| formula | symmetry | system | theory | remark | E_f [eV] |
|---|---|---|---|---|---|
| σ-Ni2P2O7 | P21/c | V_P⁰, 44-atom supercell, referenced to the pure elements | BEEF-vdW | not the ground state; doubtful: it includes the strain energy of another functional's geometry | 11.14 |
| Y4CNSe2 | P2/m | neutral N vacancy, 32-atom cell, from the pure elements | DFT (PBEsol) | - | 3.81 |
| MgPtPdGe | F-43m | neutral Pt vacancy, 32-atom cell, from the pure elements | r2SCAN meta-GGA | doubtful | 0.79 |
| tetragonal FeRh4CuGa2 | P4/mmm | V_Rh⁰, 32-atom supercell, referenced to the pure elements | SevenNet-0 (machine-learned potential) | - | 1.35 |
| tetragonal SnGe11 | P-4m2 | V_Ge⁰ (site 4 of 6), Ge-rich limit, 24-atom supercell | DFT (PBEsol) | - | 2.42 |
| monoclinic Rb2Li2ZrTe4 | C2 | Zr_Li⁰ (site 2 of 2), 36-atom supercell, referenced to the pure elements | HSE06 hybrid DFT | - | 1.33 |
| CoCu7 | I4/mmm | neutral Co-on-Cu antisite (site 3 of 3), 32-atom cell, Cu-rich | MACE-MPA-0 (machine-learned potential) | - | -0.37 |
| monoclinic YGaAl2N4 | Pm | V_N⁰ (next to 3 Al), 32-atom supercell, referenced to the pure elements | DFT-LDA | doubtful: it includes the strain energy of another functional's geometry | 5.11 |
| Ti12InSn3 | Pmmm | neutral Ti vacancy (site 4 of 5), 32-atom cell, from the pure elements | WC | doubtful: it includes the strain energy of another functional's geometry | 1.90 |
| orthorhombic Hf2AlSi2 | Immm | V_Al⁰, 30-atom supercell, referenced to the pure elements | r2SCAN meta-GGA | - | 0.52 |
| Ca6Zn5Ga | Cmmm | neutral Ca vacancy (next to 1 Ga and 7 Zn), 36-atom cell, from the pure elements | GAM | doubtful: it includes the strain energy of another functional's geometry | 2.41 |
| Fe4Co3NiB4 | Amm2 | neutral Fe vacancy (site 2 of 3), 36-atom cell, from the pure elements | HSE06 hybrid DFT | doubtful: it includes the strain energy of another functional's geometry | 1.94 |
| IrNi3CuAl5 | P4mm | neutral Ni vacancy (next to 8 Al), 40-atom cell, from the pure elements | MACE-MPA-0 (machine-learned potential) | - | 1.24 |
| BaH4O3 | Pmc21 | neutral H vacancy (site 3 of 3), 32-atom cell, from the pure elements | SevenNet-l3i5 (machine-learned potential) | - | 2.88 |
| CsMg2Zn2As3 | P-4m2 | neutral Cs vacancy, 32-atom cell, from the pure elements | HSE06 hybrid DFT | doubtful: it includes the strain energy of another functional's geometry | 2.96 |
| MgCdZnSe3 | Cm | neutral Se vacancy (next to 1 Cd, 1 Mg and 2 Zn), 36-atom cell, from the pure elements | r2SCAN+D4 | doubtful: it includes the strain energy of another functional's geometry | 3.67 |
| rhombohedral Zr3WC4 | R-3m | V_W⁰, 32-atom supercell, referenced to the pure elements | DFT (PBEsol) | - | 4.91 |
| trigonal LaPt4Ni | P-31m | V_Pt⁰ (8-fold site), 36-atom supercell, referenced to the pure elements | HSE06 hybrid DFT | doubtful: it includes the strain energy of another functional's geometry | 2.31 |
| hexagonal Sc2HfB6 | P6/mmm | V_B⁰, 27-atom supercell, referenced to the pure elements | r2SCAN meta-GGA | - | 3.81 |
| trigonal In2PSb | P3m1 | Sb_i⁰, 36-atom supercell, referenced to the pure elements | DFT (PBEsol) | doubtful | 1.54 |
| cubic CoAlSi | F-43m | Co_Al⁰, 24-atom supercell, referenced to the pure elements | r2SCAN meta-GGA | - | 0.66 |
| tetragonal Mg4AlSn | P4/mmm | V_Sn⁰, 24-atom supercell, referenced to the pure elements | optB88-vdW | doubtful: it includes the strain energy of another functional's geometry | 1.83 |
| orthorhombic In4Ga2PAs5 | Pmm2 | V_As⁰ (site 4 of 5), 24-atom supercell, referenced to the pure elements | r2SCAN+rVV10 | - | 2.50 |
| Zr2Se3Te | - | V_Se⁰ (site 3 of 3) in a sheet, 24-atom supercell, referenced to the pure elements | vdW-DF-cx | doubtful: it includes the strain energy of another functional's geometry | 2.97 |